| formula | symmetry | method | result |
|---|---|---|---|
| LaPt2Ga2 | I4/mmm | DFT-r2SCAN | Fermi-level DOS including spin-orbit effects 0.59 per eV per atom |
| Y2AuAl2 | P4/mbm | DFT-r2SCAN | Fermi-level DOS including spin-orbit effects 0.65 per eV per atom |
| Ta5Mn24 | I-43m | DFT-r2SCAN | Fermi-level DOS including spin-orbit effects 0.72 per eV per atom; cohesive energy E_c including the spin-orbit interaction 3.96 eV/atom |
| Ba3Pt2InO9 | P6_3/mmc | DFT-r2SCAN | Fermi-level DOS including spin-orbit effects 0.43 per eV per atom |
| Hf4SnC2P | P-6m2 | DFT-r2SCAN | Fermi-level DOS including spin-orbit effects 0.23 per eV per atom |
| Sc6ZnTe2 | P-62m | DFT-r2SCAN | Fermi-level DOS including spin-orbit effects 0.98 per eV per atom |
| BaAuGa2 | Cmcm | DFT-r2SCAN | Fermi-level DOS including spin-orbit effects 0.40 per eV per atom |
| Mn8PoO16 | P-1 | r²SCAN+U | Fermi-level DOS including spin-orbit effects 0.09 per eV per atom |
| BaAg2SnGe | P4/nmm | DFT-r2SCAN | Fermi-level DOS including spin-orbit effects 0.44 per eV per atom |
| Sr2Au2Zn | Immm | DFT-r2SCAN | Fermi-level DOS including spin-orbit effects 0.36 per eV per atom |
| YZrIr2Ga4 | Amm2 | DFT-r2SCAN | Fermi-level DOS including spin-orbit effects 0.57 per eV per atom |
| FeRhPt14 | Amm2 | DFT-r2SCAN | Fermi-level DOS including spin-orbit effects 1.25 per eV per atom; cohesive energy E_c including the spin-orbit interaction 5.17 eV/atom |
| ZrI2Br | Ama2 | r²SCAN+rVV10 | Fermi-level DOS including spin-orbit effects 0.15 per eV per atom |
| Pd6AgAu | C2/m | DFT-r2SCAN | Fermi-level DOS including spin-orbit effects 1.14 per eV per atom |
| Ta3SnB2 | P6_3/mmc | DFT-r2SCAN | Fermi-level DOS including spin-orbit effects 0.34 per eV per atom |
| NaPaSe2 | R-3m | r²SCAN+rVV10 | Fermi-level DOS including spin-orbit effects 0.58 per eV per atom |
| HfTa2Ga2 | P4/mbm | DFT-r2SCAN | Fermi-level DOS including spin-orbit effects 0.52 per eV per atom |
| PdPt3Ga2 | Pmc2_1 | DFT-r2SCAN | Fermi-level DOS including spin-orbit effects 0.43 per eV per atom |
| HfTaFeCo | F-43m | DFT-r2SCAN | Fermi-level DOS including spin-orbit effects 0.50 per eV per atom; cohesive energy E_c including the spin-orbit interaction 5.89 eV/atom |
| NiPd8Au2 | P-1 | DFT-r2SCAN | Fermi-level DOS including spin-orbit effects 0.91 per eV per atom |
| Ti4Ta2Si3C3 | C2/c | DFT-r2SCAN | Fermi-level DOS including spin-orbit effects 0.35 per eV per atom; cohesive energy E_c including the spin-orbit interaction 6.66 eV/atom |
| Ta6NbRh | Amm2 | DFT-r2SCAN | Fermi-level DOS including spin-orbit effects 0.72 per eV per atom; cohesive energy E_c including the spin-orbit interaction 7.28 eV/atom |
| CoPd2Pt8 | C2/m | DFT-r2SCAN | Fermi-level DOS including spin-orbit effects 1.23 per eV per atom |
| Zr2TiTe6 | C2/m | r²SCAN+rVV10 | Fermi-level DOS including spin-orbit effects 0.35 per eV per atom |